We ran r²SCAN-D4//ωB97X-D3(BJ) on gas-phase negative ion formation via e⁻ + FCN → CN⁻ + F (parent molecule: cyanogen fluoride) (remark: not checked against measurements) and found that its thermochemical threshold energy at 0 K is 1.51 eV.

We ran PBEsol in Quantum ESPRESSO on r²SCAN+rVV10 geometries on a shorted capacitor of wurtzite GaN (0001) between Pd(111) electrodes (8 cation planes thick, fcc Pd strained to fit the film, abrupt single-domain model) (remark: not checked against measurements) and found that its out-of-plane electric field in the film (negative if it opposes the polarization) is -1.3 MV/cm.

When the gas-phase dissociative electron attachment e⁻ + ZnHEt → ZnEt⁻ + H is calculated with PBE0-D3(BJ)//ωB97X-D3(BJ) (remark: not checked against measurements), the thermochemical threshold energy at 0 K is 2.45 eV.

When a missing gallium atom with 3 added H near the interface of amorphous Al2O3 on amorphous InGaZnO4 (distance from interface 1 into the amorphous InGaZnO4: 0.4 Å) is calculated with HISS (remark: one site in one model; shallow levels aren't counted; includes a wider rearrangement of the stack), the stable charge with the Fermi level at the VBM of amorphous InGaZnO4 is 4 e and the stable charge with the Fermi level at the CBM of amorphous InGaZnO4 is 0.00 e.

When the reconstructed hydroxylated (0001) surface of hexagonal La2O3, carrying OH groups, following adsorption of 5.0 HCl per nm² (1.20 nm² surface cell) is calculated with r²SCAN+rVV10 (remark: a rebuilt layer, which a real surface needn't reach), the mean Bader charge (added Cl bonded to 2 La) is -0.75 e and the mean Cl-La bond length (added Cl bonded to 2 La) is 2.904 Å.

When Al8 Mo3 in C2/m is calculated with r²SCAN+rVV10//rev-vdW-DF2, the harmonic enthalpy of formation at 298 K is -0.363 eV/atom.

We ran LDA on Sr3Hf2O7 in the Ruddlesden-Popper structure ((001) film at 0% biaxial strain, space group Cmc21) (remark: not checked against measurements) and found that its strain energy relative to the stress-free cell is 0.0 meV per formula unit and its mean in-plane stress (positive if tensile) is 0.0 GPa.

When a single O2 molecule on free-standing 1L h-BN with a triangular N-centred four-atom vacancy whose 6 edge atoms are replaced by O is calculated with transition-state theory on r²SCAN+rVV10 (remark: not checked against measurements; rough, by a factor of ten or more; no tunnelling), the log10 of the rate of crossing the barrier through the sheet in s⁻¹ (per opening, from the gas at 1 bar, 25 °C) is -2.4, the log10 of the prefactor for crossing the barrier through the sheet in s⁻¹ (per opening, from the gas at 1 bar, 25 °C) is 3.8, the log10 of the rate of crossing the barrier through the sheet in s⁻¹ (per opening, from the gas at 1 bar, 400 °C) is 1.7 and the log10 of the prefactor for crossing the barrier through the sheet in s⁻¹ (per opening, from the gas at 1 bar, 400 °C) is 4.5.

We ran HSE06 on an O atom (bonded to 2 Hf at 1.92 to 1.93 Å with an angle of 139°; 2.3 Å from the defect's centre; 0.3 Å into the monoclinic HfO2 from the interface) at interstitial H (charge -1; 1.2 Å into the monoclinic HfO2 from the interface) in a stack of m-phase HfO2(001) on an amorphous SiO2 layer (remark: one small model of the interface) and found that its intrinsic-atomic-orbital (IAO) charge of O (ground state) is -0.66 e.

When an isolated pair of neutral Co and Hf atoms (lowest electronic state found, head-on collision, by centre-of-mass energy) is calculated with scalar-relativistic ωB97M-V (remark: not checked against measurements), the distance of closest approach (at 300 eV) is 0.838 Å, the distance of closest approach (at 1000 eV) is 0.636 Å and the distance of closest approach (at 3000 eV) is 0.4627 Å.

When the band of the scissor of NH2 bonded to Si (6 modes per cell) at the reacting site before the step N-MoF5* + NH3 → N-MoF4(NH2)* + HF (earlier: MoF6 binds at N-H and loses F as HF; one surface proton had also moved) on β-Si3N4(0001) with 6.0 NH2 and 6.0 NH per nm² (1.5 nm² cell) is calculated with rev-vdW-DF2 (remark: such values missed their lab check in r2SCAN+rVV10), the harmonic wavenumber (intensity-weighted mean) is 1501 cm-1.

We ran PBE0-D3(BJ)//ωB97X-D3(BJ) on gaseous ZnClBr (name: bromochlorozinc) (remark: not checked against measurements) and found that its adiabatic ionization energy is 10.81 eV, its vertical electron affinity is 0.39 eV, its adiabatic electron affinity is 1.20 eV and its anion vertical detachment energy is 2.39 eV.

When an N atom (bonded to 3 Si at 1.74 to 1.78 Å; 2.9 Å from the defect's centre; 4.2 Å into the amorphous Si3N4 from the interface at the Ga face (0001) of GaN) at an N vacancy (charge 0; spin moment 1 μB; 5.1 Å into the amorphous Si3N4 from the interface at the Ga face (0001) of GaN) in a stack of Si3N4 on the polar planes of GaN is calculated with PBEsol ΔSCF on HSE06 geometries (remark: atoms' shifts narrowly missed their lab check; one small model of the interface; the mean of any spin-split line; includes a wider rearrangement of the stack; atoms move off their sites; includes this model's interface dipole), the core-level N 1s binding-energy shift (relative to the mean line inside the GaN without the defect) is -0.01 eV.

When cubic Laves phase Al2Lu in Fd-3m ((111) top surface, current along [10-1], single crystal with fully diffuse surfaces) is calculated with r²SCAN + a Boltzmann size-effect model (remark: not checked against measurements; its bulk resistivity comes from a calculation that missed its lab check), the square-wire resistivity at 295 K (5 nm wide) is 49.3 μΩ cm, the square-wire resistivity at 295 K (10 nm wide) is 34.7 μΩ cm and the square-wire resistivity at 295 K (20 nm wide) is 27.4 μΩ cm.

We ran r²SCAN + Boltzmann transport with a constant mean free path on cubic Laves phase LaNi2 (geometry optimized at the r²SCAN level) (remark: not checked against measurements) and found that its transverse orbital magnetoresistance Δρ/ρ (averaged over three axes, with field times mean free path at 100 T nm) is 0.53 %, its transverse orbital magnetoresistance Δρ/ρ (averaged over three axes, with field times mean free path at 1000 T nm) is 33 %, its longitudinal orbital magnetoresistance Δρ/ρ (averaged over three axes, with field times mean free path at 100 T nm) is 0.11 % and its longitudinal orbital magnetoresistance Δρ/ρ (averaged over three axes, with field times mean free path at 1000 T nm) is 3.3 %.

We ran r2SCAN on F replacing O complexed with F replacing O in alpha-alumina in R-3c (charge state -2) (remark: such values missed their lab check, which had only other elements) and found that its initial-state Al 2p binding-energy shift from the perfect crystal (one atom 1.7 Å from the defect's centre) is -1.86 eV, its initial-state Al 2p binding-energy shift from the perfect crystal (one atom 1.8 Å from the defect's centre) is -0.84 eV, its initial-state Al 2p binding-energy shift from the perfect crystal (one atom 1.9 Å from the defect's centre) is -0.12 eV, its initial-state Al 2p binding-energy shift from the perfect crystal (one atom 2.3 Å from the defect's centre) is -1.39 eV, its initial-state Al 2p binding-energy shift from the perfect crystal (one atom 2.6 Å from the defect's centre) is -0.25 eV and its initial-state Al 2p binding-energy shift from the perfect crystal (one atom 3.2 Å from the defect's centre) is -0.59 eV.

When the Σ83 (735)[11-2] symmetric tilt grain boundary in CsCl-type IrAl is calculated with r2SCAN (remark: not checked against measurements), the grain boundary energy is 1.548 J/m² and the excess volume per area is 0.44 Å.

When an O atom (bonded to 1 In, 1 Ga and 2 Zn; 3.46 Å from the defect) at an O vacancy holding one H (charge -1; as H on metal; the missing O was bonded to 2 In, 1 Ga and 1 Zn; nearest metals In at 1.6 Å, In at 2.0 Å, Zn at 2.2 Å, Ga at 3.3 Å and Ga at 3.4 Å) in InGaZnO4 in the amorphous state is calculated with HSE06 on r²SCAN geometries (remark: such values missed their lab check; a learned potential made the glass; metals trap two of the electrons, and in HSE06 such forms are almost never as stable as charge +1), the quadrupole coupling C_Q of ¹⁷O is -3.99 MHz.

When C replacing Ti in cubic perovskite strontium titanate is calculated with DD-RSH-CAM (remark: the carriers may be the host's own; a charge may not be stable; a further charge may be stable), the highest stable charge is 4 e.

We ran CCSD(T)//ωB97X-D3(BJ) on gaseous MoCl3 (name: molybdenum trichloride) (remark: not checked against measurements) and found that its vertical ionization energy is 9.13 eV, its adiabatic ionization energy is 8.98 eV, its vertical electron affinity is 1.76 eV, its adiabatic electron affinity is 2.48 eV and its anion vertical detachment energy is 3.11 eV.

We ran harmonic transition-state theory on optB88-vdW//rev-vdW-DF2 on Cl loss from adsorbed MoCl3 to give MoCl2* and Cl* on β-Mo2N(001) with Mo/N termination (remark: the same calculation in rev-vdW-DF2 missed its lab check on barriers) and found that its log10 of the forward rate constant in s⁻¹ (200 °C) is 12.3, its log10 of the forward rate constant in s⁻¹ (300 °C) is 12.3, its log10 of the forward rate constant in s⁻¹ (400 °C) is 12.3 and its log10 of the backward rate constant in s⁻¹ (300 °C, per site at unit coverages) is 9.1.

We ran transition-state theory on r²SCAN+rVV10 on the reaction [C2H5S]* + HfCl4 → Cl* + [C2H5S]HfCl3 at a full inhibitor layer of ethanethiol (bound by EtSH → C2H5S* + ½ H2; 6.1 per nm²) on clean (111) facet of Cu (10 Pa gas pressure, 1.48 nm² cell) (remark: not checked against measurements; a lower path may exist; from a constrained structure, not a true saddle; the top may be a constrained point on the way into the layer; with estimated vibrations) and found that its Arrhenius activation energy of the reaction from the adsorbed state (250 °C) is 1.06 eV, its log10 of the prefactor of the reaction from the adsorbed state in s⁻¹ (250 °C) is 12.7, its log10 of the rate constant of the reaction from the adsorbed state in s⁻¹ (250 °C) is 2.5, its log10 of the reverse rate constant in s⁻¹ (250 °C) is 11.5 and its log10 of the reaction probability per collision (250 °C) is -12.0.

We ran r²SCAN+rVV10 on polar orthorhombic (Pca21) ZrO2 with Al on 6.25% of the cation sites and compensating vacancies on 1.56% of the O sites (clamped to the polar phase's (001) plane at -2% biaxial strain, in its own lowest orientation, one quasi-random Zr30Al2O63 cell) and found that its volume per cation site is 33.57 Å³ and its mean in-plane stress (positive if tensile) is -0.4 GPa.

When lithium niobate (LiNbO3) in R3c (LiNbO3 structure, under uniaxial compressive stress along [2-1-10]) is calculated with r2SCAN, the distance between the Nb-O neighbours that the load stretches most (at 10% compressive strain) is 2.332 Å, the distance between the Nb-O neighbours that the load stretches most (at 12% compressive strain) is 2.386 Å, the distance between the Nb-O neighbours that the load stretches most (at 14% compressive strain) is 2.467 Å and the distance between the Nb-O neighbours that the load stretches most (at 16% compressive strain) is 2.575 Å.

We ran r2SCAN on a Si dangling bond (backed by three Si, a model of the Pb1 centre) with As in place of the Si near the interface of SiO2 on Si(001) (located in Si, interface 2 at a distance of 0.7 Å) (remark: one site in one model; shallow levels aren't counted) and found that its stable charge across the gap of Si is 0.00 e.

When the reaction H2* → 2 H* on Ir(111) precovered with 9.7 O per nm² (1.03 nm² cell) is calculated with harmonic transition-state theory on rev-vdW-DF2 (remark: this method missed its lab check on clean surfaces' barriers; the barrier may be too high, as the path starts above the reactants' lowest state; a stray imaginary mode, so a lower structure may lie near; the layer rearranges into a higher form than its reference, and a lower one may exist; the search may have missed a lower arrangement of the layer; DFT didn't follow the whole path), the log10 of the forward rate constant in s⁻¹ (200 °C) is 7.6, the log10 of the forward rate constant in s⁻¹ (300 °C) is 8.4, the log10 of the forward rate constant in s⁻¹ (400 °C) is 8.9 and the log10 of the reaction probability per collision from the gas (300 °C, if the layer doesn't block it) is -3.3.

When CO adsorbed on bare W(110) (coverage 0.88 per nm², intact) is calculated with vdW-DF2 (remark: the same calculation in r2SCAN+rVV10 missed its lab check), the adsorption energy (negative if bound) is -1.28 eV.

When one H2O molecule in amorphous SiOₓ with x = 1.5 (modelled as Si44O66) (at one cell's lowest site, centred 2.69 Å from the nearest atom of the undisturbed glass, closest contact H to O 1.88 Å) is calculated with rev-vdW-DF2 on r²SCAN+rVV10 geometries (remark: not checked against measurements; the glass is a bond-switching model), the solution energy (from the free gas, negative if bound) is -0.58 eV.

When the clean Ag(111) surface after uptake of 13.9 Cl atoms/nm² (0.86 nm² surface cell) is calculated with RPBE//r²SCAN+rVV10 (remark: a rebuilt layer, which a real surface needn't reach; r2SCAN+rVV10 missed its lab check on level shifts), the work function is 5.66 eV and the change in work function from the unmodified surface is 1.40 eV.

When the initial uptake of dicarbonyl(methylcyclopentadienyl)(nitrosyl)molybdenum with no inhibitor on TiN(111) bearing a full monolayer of O on the next N sites, one third of them capped with H, vs. amorphous SiO2 at 4.1 OH/nm² (10 Pa precursor partial pressure) is calculated with transition-state theory on r²SCAN+rVV10 (no better than guessing on published processes) (remark: this method missed its lab check on sticking probabilities; first steps on ideal surfaces, not a film's selectivity; one patch of a glass that a learned potential made; the slab has a lower form; this approach missed its lab check on selectivity; uptake on oxidised TiN may be too low), the log10 of the uptake rate on oxidised TiN over that on SiO2 (150 °C) is 0.3, the log10 of the uptake rate on oxidised TiN over that on SiO2 (250 °C) is 0.1 and the log10 of the uptake rate on oxidised TiN over that on SiO2 (350 °C) is 0.0.

We ran HSE06-D3(BJ)//r²SCAN+rVV10 with a ωB97M-V cluster correction on the etch step (*Si)SiF3 → *SiF + SiF2(g) (SiF2 leaving; once the site has reacted with 2 F2) on Si(111) with one F bonded to every outermost Si atom (1.15 nm² surface cell) (remark: not checked against measurements; an adsorbed atom starts beneath the surface) and found that its reaction energy (to the adsorbed products, before desorption) is 1.21 eV.

We ran r²SCAN + Boltzmann transport with a constant mean free path on Ca2 Ge2 Sn1 in P4/mbm (geometry optimized at the r²SCAN level) (remark: this method missed its lab check; the bands' parts of the mean Hall coefficient nearly cancel, so unequal scattering could change even its sign) and found that its apparent carrier density from the size of the mean Hall coefficient at 295 K is 3.33 ×10²² cm⁻³ and its Hall mobility at 295 K per nm of mean free path is 0.955 cm²/(V s).